With DFT-HSE06, we obtain for ReOF2 (C2/m) a computed Eg of 0.00 eV.

With DFT-HSE06, we obtain for CuCsBrCl (Cmcm) a computed Eg of 3.37 eV.

Calculations on Na2FeH2F8 (C2/m) with r2SCAN+U yield a computed Eg of 1.13 eV.

Calculations on RuNi2CaO6 (R3) with r2SCAN+U yield a computed Eg of 0.53 eV.

With DFT-r2SCAN, we obtain for Zn5Ir7B3 (Pmma) a computed Eg of 0.00 eV.

With DFT-HSE06, we obtain for MnLiS2 (Pnnm) a computed Eg of 1.51 eV.

With r2SCAN+U+rVV10, we obtain for C2H10CrN2O4 (P212121) a computed Eg of 3.55 eV.

Calculations on DyI2Cl (C2/m) with DFT-HSE06 (remark: 4f levels left out) yield a computed Eg of 3.79 eV.